DFT results

Formula; Case; Theory; Remark; Eth (thermochemical, 0 K) [eV]
dissociative electron ionisation of isolated H2NCH2CH2NH2 to NH2CH2CH2NH⁺ + H + 2e⁻ (cation rearranged); parent molecule: ethylenediamine; B2GP-PLYP-D3(BJ)//ωB97X-D3(BJ); this method's mean absolute error is over its lab check's limit; 9.14